Task: estimate the GLLB-SC result for Ga2Si2O7 in C2/m (-1.2% uniaxial strain parallel to [001]) (remark: doubtful: the differences between the cells may be largely numerical noise or rounding).
Answer: hole effective mass mh* harmonically averaged over directions 1.708 m_0